Computed values

rhombohedral LiFeSe2 in R3m
functional: r2SCAN+rVV10
maximum atomic magnetic moment μ_max: 3.49 μ_B
saturation magnetisation μ_0M_s: 0.00 T
energy gain of the FM state over the most stable alternative spin configuration: -256.7 meV per magnetic atom

LaNb2O6 in Cmmm
functional: DFT (r2SCAN)
remark: the magnetic order is undecided
maximum atomic magnetic moment μ_max: 0.12 μ_B
saturation magnetisation μ_0M_s: 0.05 T
abs(P(EF)): 42 %
energy gain of the FM state over the most stable alternative spin configuration: 2 meV per magnetic atom

tetragonal MnB in I4_1/amd
functional: DFT (r2SCAN)
maximum atomic magnetic moment μ_max: 2.25 μ_B
saturation magnetisation μ_0M_s: 1.52 T
abs(P(EF)): 6 %
energy gain of the FM state over the most stable alternative spin configuration: 11 meV per magnetic atom
lab value: MnB (Pnma): saturation moment per atom 0.96 μB (0 K)

rhombohedral LaMg2Ni9 in R-3m
functional: DFT (r2SCAN)
maximum atomic magnetic moment μ_max: 0.45 μ_B
saturation magnetisation μ_0M_s: 0.23 T
abs(P(EF)): 50 %
energy gain of the FM state over the most stable alternative spin configuration: 12 meV per magnetic atom

tetragonal KInCr2F6 in I422
functional: r2SCAN+U
maximum atomic magnetic moment μ_max: 3.10 μ_B
saturation magnetisation μ_0M_s: 0.00 T
energy gain of the FM state over the most stable alternative spin configuration: -3 meV per magnetic atom

K2IrAt6 in P4/mnc
functional: r2SCAN+rVV10
remark: the magnetic order is undecided
maximum atomic magnetic moment μ_max: 0.16 μ_B
saturation magnetisation μ_0M_s: 0.00 T
abs(P(EF)): 0.0 %
energy gain of the FM state over the most stable alternative spin configuration: 0.0 meV per magnetic atom

rhombohedral LiCu4FeO8 in R3m
functional: DFT (r2SCAN)
remark: the magnetic order is undecided
maximum atomic magnetic moment μ_max: 2.27 μ_B
saturation magnetisation μ_0M_s: 0.25 T
energy gain of the FM state over the most stable alternative spin configuration: -52 meV per magnetic atom

orthorhombic LiV2O4 in Imma
functional: r2SCAN+U
maximum atomic magnetic moment μ_max: 1.38 μ_B
saturation magnetisation μ_0M_s: 0.50 T
energy gain of the FM state over the most stable alternative spin configuration: 5 meV per magnetic atom

hexagonal Zr5Sn3H in P6_3/mcm
functional: DFT (r2SCAN)
maximum atomic magnetic moment μ_max: 0.12 μ_B
saturation magnetisation μ_0M_s: 0.05 T
abs(P(EF)): 19 %
energy gain of the FM state over the most stable alternative spin configuration: 6 meV per magnetic atom

cubic Cs2BaEuCl6 in Fm-3m
functional: DFT (r2SCAN)
maximum atomic magnetic moment μ_max: 6.85 μ_B
saturation magnetisation μ_0M_s: 0.21 T
energy gain of the FM state over the most stable alternative spin configuration: 0.0 meV per magnetic atom

triclinic K2Co(SeO4)2·2H2O in P-1
functional: r2SCAN+U
maximum atomic magnetic moment μ_max: 2.64 μ_B
saturation magnetisation μ_0M_s: 0.00 T
energy gain of the FM state over the most stable alternative spin configuration: -3 meV per magnetic atom

hexagonal SrCo5Ga6 in P6/mmm
functional: DFT (r2SCAN)
maximum atomic magnetic moment μ_max: 1.87 μ_B
saturation magnetisation μ_0M_s: 0.00 T
abs(P(EF)): 0.0 %
energy gain of the FM state over the most stable alternative spin configuration: -20 meV per magnetic atom